crystal, system, method, remark, shortest bond length between an Hf atom of the adsorbate and an W atom of the surface [Å]
HfCp2Me2 adsorbed on bare W(110), "not dissociated, surface concentration 0.88E14 cm-2", rev-vdW-DF2, "partly dissociated, with a bond stretched by over 18%; at best metastable, as a reacted form is lower in r2SCAN+rVV10", 2.74